Crystal & Space group & Case & Method & Isotropic ¹³C hyperfine coupling constant [MHz] & Anisotropic ¹³C HFC A$_{aniso}$ (A∥ = A$_{iso}$ + 2A_aniso) [MHz] & Spin-up minus spin-down electron count in the atom's Voronoi cell [electrons] \\
\hline
4H-silicon carbide & P6$_{3}$mc & magnesium substitutional on silicon (Mg$_\text{Si}$), 4H polytype, charge 0, spin 1, on the quasi-cubic site of Si, about Cs symmetry, nucleus: C with 3 Si at 1.85 to 1.86 Å and 1 Mg at 2.15 Å, with the most spin & DD-PBE0 on HSE06 geometries & 17.3 & 21.7 & 0.460 \\